Q: What does r2SCAN+rVV10//rev-vdW-DF2 give for BF2(ads) on Pt(111) (remark: the same calculation in rev-vdW-DF2 missed its lab check)?
A: The formation energy (against HF(g), BH3(g) and H2(g)) is -4.13 eV.

Q: What does r2SCAN+rVV10//rev-vdW-DF2 give for CH3CH2CH2 adsorbed on Si-terminated hexagonal MoSi2(10-11) (remark: the same calculation in rev-vdW-DF2 missed its lab check)?
A: The formation energy (against CH4(g) and H2(g)) is 1.26 eV.

Task: estimate the RPBE//rev-vdW-DF2 result for Ni(CH3N(CH2)CH2CH(CH3)O) adsorbed on Ni-terminated δ-Ni2Si(100) (axes b < a < c) (remark: the same calculation in rev-vdW-DF2 missed its lab check).
Answer: formation energy (against Ni(s), CH4(g), NH3(g), H2O(g) and H2(g)) 6.08 eV

Q: What does RPBE//rev-vdW-DF2 give for SiHOCH(CH2N(CH3)2)(CH3) adsorbed on Ni/Si-terminated NiSi(010) (axes b < a < c) (remark: the same calculation in rev-vdW-DF2 missed its lab check)?
A: The formation energy (against CH4(g), NH3(g), H2O(g), SiH4(g) and H2(g)) is 4.92 eV.

Q: What does RPBE//rev-vdW-DF2 give for Al(CH3CH(CH2)CH3)2 adsorbed on Al/Sc-terminated Al3Sc(111) (remark: the same calculation in rev-vdW-DF2 missed its lab check)?
A: The formation energy (against Al(s), CH4(g) and H2(g)) is 6.13 eV.

Q: What does r²SCAN give for N on O's site in amorphous In-Zn oxide (In:Zn = 1:3) (at an O site originally bonded to Zn at 1.93 Å, Zn at 2.02 Å, Zn at 2.03 Å, In at 2.11 Å, Fermi level at the conduction band minimum, against ½N2 and ½O2) (remark: a learned potential made the glass; not checked against measurements, and a related check on crystals missed; a single hole may be bound too weakly; one site in one model)?
A: The formation energy (charge 0) is 4.21 eV.

Q: What does DD-PBE0 give for interstitial F in amorphous InGaZnO4 (at a site where it rests at charge -1 as a fluoride ion, with F bonded to Zn at 1.95 Å, Ga at 2.06 Å, Zn at 2.43 Å, Fermi level at the conduction band minimum, against ½F2) (remark: a learned potential made the glass; not checked against measurements; one site in one model; includes a lasting rearrangement of the glass)?
A: The formation energy (charge -1) is -3.53 eV.

Q: What does rev-vdW-DF2 give for CHCHCH adsorbed on Hf/N-terminated HfN(100) (remark: this method missed its lab check; the program warned about an electronic state)?
A: The formation energy (against CH4(g) and H2(g)) is 3.26 eV.

Q: What does RPBE//rev-vdW-DF2 give for TaH on N-terminated ε-TaN(10-11) (remark: the same calculation in rev-vdW-DF2 missed its lab check)?
A: The formation energy (against Ta(s) and H2(g)) is 0.71 eV.

Task: estimate the RPBE//rev-vdW-DF2 result for Al(C2H5)F adsorbed on Al/Ni-terminated NiAl(110) (remark: the same calculation in rev-vdW-DF2 missed its lab check).
Answer: formation energy (against Al(s), CH4(g), HF(g) and H2(g)) -0.52 eV

Q: What does HISS give for the molecular O2 interstitial defect in amorphous InZnO (In/Zn = 2/1) (at a site beside a void where it rests at charge 0 as a triplet O2 molecule, with O bonded to Zn at 2.20 Å, and O bonded to Zn at 2.22 Å, Fermi level at the conduction band minimum, against O2 gas) (remark: a learned potential made the glass; not checked against measurements, and a related check on crystals missed; without dispersion; one site in one model)?
A: The formation energy (charge 0) is 1.44 eV and the formation energy (charge -2) is -1.18 eV.

Task: estimate the optB88-vdW//rev-vdW-DF2 result for adsorbed HCO on the iridium (111) surface already bearing 1.9 methylcyclopentadienyl groups per square nanometer (1.61 nm² cell) (remark: the same calculation in rev-vdW-DF2 missed its lab check on clean surfaces).
Answer: formation energy (against CH4(g), H2O(g) and H2(g)) 1.15 eV

Q: What does r²SCAN give for Cl on O's site in amorphous Ga-Zn oxide (Ga:Zn = 5:1) (at an O site originally bonded to Ga at 1.83 Å, Ga at 1.84 Å, Ga at 1.92 Å, Fermi level at the conduction band minimum, against ½Cl2 and ½O2) (remark: a learned potential made the glass; not checked against measurements; one site in one model; the ion has left its site, so it's more like an interstitial near a neutral vacancy)?
A: The formation energy (charge -1) is 4.32 eV.

Q: What does HSE give for the molecular O2 interstitial defect in amorphous InGaO (In/Ga = 1/2) (at a site beside a void where it rests at charge 0 as a triplet O2 molecule, with O bonded to no metal, and O bonded to no metal, Fermi level at the conduction band minimum, against O2 gas) (remark: a learned potential made the glass; not checked against measurements, and a related check on crystals missed; without dispersion; one site in one model)?
A: The formation energy (charge 0) is 1.46 eV and the formation energy (charge -1) is 0.32 eV.

Task: estimate the optB88-vdW//rev-vdW-DF2 result for iPr-amd adsorbed on Co/Si-terminated CoSi2(110) (iPr-amd: N,N'-diisopropylacetamidinate) (remark: the same calculation in rev-vdW-DF2 missed its lab check).
Answer: formation energy (against CH4(g), NH3(g) and H2(g)) 4.86 eV

Q: What does HSE give for amorphous gallium zinc oxide (Ga:Zn = 1:1 in atomic ratio) with interstitial oxygen (at a site where it rests at charge 0 as a peroxide ion, with O bonded to Ga at 1.91 Å, Zn at 2.00 Å, and O bonded to Ga at 1.89 Å, Zn at 2.32 Å, Fermi level at the conduction band minimum, against ½O2) (remark: a learned potential made the glass; not checked against measurements, and a related check on crystals missed; a single hole may be bound too weakly; one site in one model; a lower form of another sort isn't counted)?
A: The formation energy (charge -1) is 0.04 eV.

Q: What does HSE give for amorphous indium gallium oxide (In:Ga = 1:5 in atomic ratio) with interstitial oxygen (at a site where it rests at charge 0 as a peroxide ion, with O bonded to Ga at 1.91 Å, Ga at 2.07 Å, and O bonded to Ga at 1.98 Å, Ga at 2.29 Å, Fermi level at the conduction band minimum, against ½O2) (remark: a learned potential made the glass; not checked against measurements, and a related check on crystals missed; a single hole may be bound too weakly; one site in one model)?
A: The formation energy (charge -1) is 0.36 eV.

Q: What does RPBE//rev-vdW-DF2 give for CH2C(N)CO(ads) on Cu(111) (remark: the same calculation in rev-vdW-DF2 missed its lab check)?
A: The formation energy (against CH4(g), NH3(g), H2O(g) and H2(g)) is 7.46 eV.

Q: What does rev-vdW-DF2 give for CH3C(CH)CHC(C)CH2(ads) on Ru(10-15) (remark: this method missed its lab check)?
A: The formation energy (against CH4(g) and H2(g)) is 4.60 eV.

Task: estimate the r2SCAN+rVV10//rev-vdW-DF2 result for SiH3SiHSiH3 on Si-terminated C54 TiSi2(111) with a preadsorbed titanium density of 17.6 × 10¹⁴ atoms/cm² (1.36 nm² cell) (remark: the same calculation in rev-vdW-DF2 missed its lab check on clean surfaces; may include the slab's own magnetism; an adsorbed state may be short-lived).
Answer: formation energy (against SiH4(g) and H2(g)) -2.86 eV and change in adsorption energy from the clean surface (positive if weaker) -2.19 eV

Task: estimate the r2SCAN+rVV10//rev-vdW-DF2 result for Al(N(CH3)3) adsorbed on Al-terminated Al3Ta(110) (remark: the same calculation in rev-vdW-DF2 missed its lab check).
Answer: formation energy (against Al(s), CH4(g), NH3(g) and H2(g)) 2.59 eV

Q: What does rev-vdW-DF2 give for ZnI(ads) on Mo(110) (remark: this method missed its lab check; a bond is so stretched that an adsorbate may be little more than its pieces)?
A: The formation energy (against Zn(s), HI(g) and H2(g)) is -2.78 eV.

Q: What does optB88-vdW//rev-vdW-DF2 give for CH3C(O)2CHC(CH3)O(ads) on Rh(111) (remark: the same calculation in rev-vdW-DF2 missed its lab check)?
A: The formation energy (against CH4(g), H2O(g) and H2(g)) is 5.03 eV.

Task: estimate the r²SCAN result for interstitial O in amorphous In-Ga-Zn oxide (In:Ga:Zn = 1:2:1) (at a site where it rests at charge 0 as a peroxide ion, with O bonded to Ga at 1.91 Å, Zn at 1.94 Å, and O bonded to Ga at 1.87 Å, Fermi level at the conduction band minimum, against ½O2) (remark: a learned potential made the glass; not checked against measurements, and a related check on crystals missed; one site in one model).
Answer: formation energy (charge 0) 0.84 eV and formation energy (charge -2) -1.10 eV

Task: estimate the r²SCAN result for vacant O site near the junction of HfO2 with the (001) surface of Si (2.6 Å into the amorphous HfO2 from interface 2, the lower (001) face of Si against HfO2, at a site bonded to 3 Hf, Fermi level at the VBM of Si, against O2 molecules) (remark: one site in one model; a lower structure may be missing; not checked against measurements).
Answer: formation energy (charge +2) 4.05 eV

Task: estimate the DD-PBE0 result for F_i defect in amorphous In-Ga-Zn oxide, cation ratio In:Ga:Zn = 1:3:6 (at a site where it rests at charge -1 as a fluoride ion, with F bonded to Zn at 2.11 Å, In at 2.15 Å, Zn at 2.35 Å, Fermi level at the conduction band minimum, against ½F2) (remark: a learned potential made the glass; not checked against measurements; one site in one model).
Answer: formation energy (charge -1) -4.16 eV

Q: What does r²SCAN give for interstitial H near the interface of amorphous SiO2 on amorphous InGaZnO4 (1.5 Å into the amorphous SiO2 from interface 1, bonded to 1 O at charge +1, bonded to 1 In + 1 Zn at charge -1, Fermi level at the VBM of amorphous InGaZnO4, against H2 molecules) (remark: one site in one model; not checked against measurements)?
A: The formation energy (charge +1) is -3.07 eV.

Q: What does DD-PBE0 give for interstitial F in amorphous In-Zn oxide (In:Zn = 1:1) (at a site where it rests at charge -1 as a fluoride ion, with F bonded to In at 2.15 Å, Zn at 2.22 Å, Fermi level at the conduction band minimum, against ½F2) (remark: a learned potential made the glass; not checked against measurements; one site in one model)?
A: The formation energy (charge -1) is -3.13 eV.

Task: estimate the RPBE//rev-vdW-DF2 result for surface-bound CH3CH(CH3)NCHCNC(CH3)CH3 on silicon-terminated NiSi2(111) (remark: the same calculation in rev-vdW-DF2 missed its lab check).
Answer: formation energy (against CH4(g), NH3(g) and H2(g)) 10.19 eV

Task: estimate the r²SCAN result for a V_O filled by two H in amorphous In-Ga-Zn-O, In:Ga:Zn = 2:1:3 (mean over sites, Fermi level at the conduction band minimum, against ½O2 and ½H2) (remark: a learned potential made the glass; not checked against measurements).
Answer: formation energy (charge +2) 2.15 eV and formation energy (charge 0) 3.89 eV

Q: What does DD-PBE0 give for an O vacancy holding one H in amorphous In-Ga oxide (In:Ga = 1:1) (mean over sites, Fermi level at the conduction band minimum, against ½O2 and ½H2) (remark: a learned potential made the glass; not checked against measurements; some of its traps are shallow in r2SCAN, and may ionise in a larger cell)?
A: The formation energy (charge -1) is 4.41 eV.

Task: estimate the RPBE//rev-vdW-DF2 result for Mo(NH2)(CO)3 on β-Mo2N(001) with both Mo and N atoms in the terminating layer (remark: the same calculation in rev-vdW-DF2 missed its lab check).
Answer: formation energy (against Mo(s), CH4(g), H2O(g), NH3(g) and H2(g)) 4.94 eV